Computed values

According to optB88-vdW, a tantalum-on-hafnium substitution (Ta_Hf) in Hf₄InSn intermetallic (space group P4/mcc) (1/16 substitution) (remark: doubtful: it includes the strain energy of another functional's geometry) has a substitution energy of 0.69 eV. According to HSE06+D3, a nanosheet of Bi1 Sb3 Se4 Te2 (space group Cm) (2 layers thick) has a mean nearest-neighbour (NN) spacing of 2.789 Å, a thickness between the outermost atoms of 17.35 Å and an avg. interlayer spacing of 10.10 Å. At the HLE16 level, a chromium-on-tin substitution (Cr_Sn) in kesterite-type copper zinc tin selenide (20% Cr doping) shows a net spin magnetic moment per cell of 1.998 Bohr magnetons and a largest local spin magnetic moment μ_spin of 3.725 Bohr magnetons. According to PBEsol+DMFT, the (100) face of TaFe₂Pt intermetallic (space group I4̄m2) (5.6 Å thick film) has a largest long-lived d-shell local moment in the paramagnetic state of 2.426 Bohr magnetons and a largest unscreened (instantaneous) d-shell local moment of 2.683 Bohr magnetons. At the r2SCAN+rVV10 level, the (001) face of Po1 Y1 (space group Fm3̄m) (9.4 Å thick film) shows a surface energy γ of 0.46 J/m². According to r2SCAN+D3(BJ)-ATM, the (101) face of Ti₅AlSn₂ intermetallic (space group I4/mcm) (11.5 Å thick film) has a surface energy γ of 2.00 J/m². According to GGA-PBEsol, the (010) face of As1 Ba1 F1 (space group C2/m) (8.9 Å thick film) (remark: doubtful: the cell may not be fully relaxed) has a workfunction of 2.66 eV. According to r²SCAN, Zr substituting for Nb (14-fold site) in Ta2Nb2W7Mo (space group P3m1) (1 in 6) has a density of electronic states g(E) within roughly 0.4 eV on either side of the Fermi level of 0.497 states/eV per atom. According to r²SCAN, the neutral selenium vacancy (V_Se) (next to 6 Mg) in Mg2 Pb5 S5 Se2 (space group Cm) (42 atoms per supercell) has an average outward movement of the atoms coordinating the defect site of 0.296 Å and a maximum host-atom displacement of 0.320 Å. At the OFR2 level, a neutral Fe vacancy (site 1 of 2) in Fe3RhSb8 (space group P2/m) (24-atom cell, from the pure elements) (remark: doubtful: it includes the strain energy of another functional's geometry) shows a ΔEf of 1.07 eV. According to r²SCAN, the (100) surface of Ti3Ta (space group Imm2) (5.6 Å film) has a workfunction of 3.37 eV. At the HSE level, a hafnium-on-scandium substitution (Hf_Sc) (11-fold site) in Sc₆RuTe₂ (scandium ruthenium telluride) (space group P31m) (1/18 substitution) (remark: doubtful: the cells may differ in a second way, such as a distortion that only some of them made, so their differences needn't come from the stated change) shows a substitution energy of 0.63 eV.